crystal & space group & system & functional & remark & result \\
\hline
anatase (titanium dioxide) & - & copper interstitial & DD-RSH-CAM & - & nearest-neighbour distance dNN of Cu (neighbour: O), charge +3 1.78 angstrom; nearest-neighbour distance dNN of Cu (neighbour: O), charge +2 1.89 angstrom; nearest-neighbour distance dNN of Cu (neighbour: O), charge +1 2.00 angstrom \\
ordered Hf0.5Zr0.5O2 & P21, No. 4 & copper interstitial, an ordered alloy & DD-RSH-CAM & - & nearest-neighbour distance dNN of Cu (neighbour: O), charge +3 1.85 angstrom; nearest-neighbour distance dNN of Cu (neighbour: O), charge +2 1.86 angstrom; nearest-neighbour distance dNN of Cu (neighbour: O), charge +1 1.90 angstrom; nearest-neighbour distance dNN of Cu (neighbour: O), charge -1 2.00 angstrom \\
cubic scandium oxide & - & copper-on-scandium substitution, on the 8a site with 6 O neighbours at a mean 2.12 Å & DFT-r2SCAN & - & nearest-neighbour distance dNN of Cu (neighbour: O), charge -2 2.00 angstrom; off-center displacement of Cu (charge state -2) 0.80 angstrom \\
polar orthorhombic zirconia & - & copper-on-zirconium substitution & DD-RSH-CAM & - & nearest-neighbour distance dNN of Cu (neighbour: O), charge +4 1.78 angstrom; off-center displacement of Cu (charge state +4) 1.10 angstrom; nearest-neighbour distance dNN of Cu (neighbour: O), charge +3 1.85 angstrom; off-center displacement of Cu (charge state +3) 0.96 angstrom; nearest-neighbour distance dNN of Cu (neighbour: O), charge +1 1.88 angstrom; off-center displacement of Cu (charge state +1) 0.49 angstrom \\
rhombohedral yttrium oxyfluoride & R-3m, No. 166 & copper interstitial & DFT-HSE06 & - & nearest-neighbour distance dNN of Cu (neighbour: O), charge +3 1.88 angstrom; nearest-neighbour distance dNN of Cu (neighbour: O), charge +2 1.89 angstrom; nearest-neighbour distance dNN of Cu (neighbour: O), charge +1 1.96 angstrom \\
tetragonal lead titanate & - & copper interstitial & DD-RSH-CAM & - & nearest-neighbour distance dNN of Cu (neighbour: O), charge +2 1.91 angstrom; nearest-neighbour distance dNN of Cu (neighbour: O), charge +1 2.07 angstrom \\
rutile SnO2 & P42/mnm & interstitial Cu & DFT-HSE06 & - & nearest-neighbour distance dNN of Cu (neighbour: O), charge +2 1.85 angstrom; nearest-neighbour distance dNN of Cu (neighbour: O), charge +1 1.90 angstrom \\
β-gallium oxide & C2/m, No. 12 & copper interstitial & DFT-r2SCAN & - & nearest-neighbour distance dNN of Cu (neighbour: O), charge +3 1.85 angstrom; nearest-neighbour distance dNN of Cu (neighbour: O), charge +2 1.78 angstrom; nearest-neighbour distance dNN of Cu (neighbour: O), charge +1 1.80 angstrom \\
wurtzite beryllium oxide & P63mc, No. 186 & copper-on-beryllium substitution & DFT-r2SCAN & this charge state isn't settled & nearest-neighbour distance dNN of Cu (neighbour: O), charge +2 1.81 angstrom; off-center displacement of Cu (charge state +2) 0.29 angstrom \\
YAG (YAG) & Ia-3d, No. 230 & copper interstitial & DFT-r2SCAN & - & nearest-neighbour distance dNN of Cu (neighbour: O), charge +2 1.80 angstrom; nearest-neighbour distance dNN of Cu (neighbour: O), charge +1 1.78 angstrom; nearest-neighbour distance dNN of Cu (neighbour: O), charge 0 1.88 angstrom \\
Si2ON2 & Cmc21 & Cu on Si's site & DD-RSH-CAM & - & nearest-neighbour distance dNN of Cu (neighbour: O), charge -2 1.84 angstrom; off-center displacement of Cu (charge state -2) 0.19 angstrom; nearest-neighbour distance dNN of Cu (neighbour: N), charge -3 1.97 angstrom; off-center displacement of Cu (charge state -3) 0.06 angstrom \\
hafnium oxide (HfO2) & P42/nmc, No. 137 & copper-on-hafnium substitution & DFT-HSE06 & this charge state isn't settled & nearest-neighbour distance dNN of Cu (neighbour: O), charge -3 2.18 angstrom; off-center displacement of Cu (charge state -3) 0.06 angstrom \\
B-Nb2O5 & C2/c & interstitial Cu & DFT-HSE06 & - & nearest-neighbour distance dNN of Cu (neighbour: O), charge +5 1.80 angstrom; nearest-neighbour distance dNN of Cu (neighbour: O), charge +4 1.94 angstrom; nearest-neighbour distance dNN of Cu (neighbour: O), charge +3 1.92 angstrom; nearest-neighbour distance dNN of Cu (neighbour: O), charge +2 1.93 angstrom; nearest-neighbour distance dNN of Cu (neighbour: O), charge +1 1.93 angstrom; nearest-neighbour distance dNN of Cu (neighbour: O), charge 0 1.93 angstrom \\
wurtzite ZnO & P63mc & Cu on Zn's site & DD-RSH-CAM & - & nearest-neighbour distance dNN of Cu (neighbour: O), charge +1 1.87 angstrom; off-center displacement of Cu (charge state +1) 0.11 angstrom; nearest-neighbour distance dNN of Cu (neighbour: O), charge 0 1.91 angstrom; off-center displacement of Cu (charge state 0) 0.05 angstrom \\
tungsten trioxide (WO3) & P21/c, No. 14 & copper interstitial & DFT-HSE06 & - & nearest-neighbour distance dNN of Cu (neighbour: O), charge +3 1.77 angstrom; nearest-neighbour distance dNN of Cu (neighbour: O), charge +2 1.93 angstrom; nearest-neighbour distance dNN of Cu (neighbour: O), charge +1 2.13 angstrom \\
ordered PbZr0.5Ti0.5O3 & R3m, No. 160 & copper-on-zirconium substitution & DFT-r2SCAN & this charge state isn't settled & nearest-neighbour distance dNN of Cu (neighbour: O), charge -3 1.81 angstrom; off-center displacement of Cu (charge state -3) 1.09 angstrom \\
rhombohedral barium titanate & - & copper interstitial & DFT-HSE06 & - & nearest-neighbour distance dNN of Cu (neighbour: O), charge +3 1.82 angstrom; nearest-neighbour distance dNN of Cu (neighbour: O), charge +2 1.92 angstrom; nearest-neighbour distance dNN of Cu (neighbour: O), charge +1 2.01 angstrom \\